r²SCAN run on ScAg3Sb3Se8 [R-3m, rhombohedral] finished: spectral reflectance R(λ) at 450 nm = 55 %, spectral reflectance R(λ) at 550 nm = 50 %, spectral reflectance R(λ) at 633 nm = 47 %, spectral reflectance R(λ) at 650 nm = 47 %